Crystal; Functional; Remark; Result
tantalum (110) deposited on zinc oxide (10−10) (wurtzite type); r2SCAN+rVV10; this method failed its lab check; "work of interfacial separation per unit area 2.95 J m-2; metal–substrate work of adhesion W_a (not exceeding 2σ_metal) 2.95 J m-2; contact angle θ 88 degrees"
rhombohedral RbTbSe2 (10-11) on cubic silicon (100); r2SCAN+rVV10; -; "interface separation energy 0.90 J m-2; closest atomic contact across the interface 2.30 Å; potential step due to the interface dipole -1.87 eV"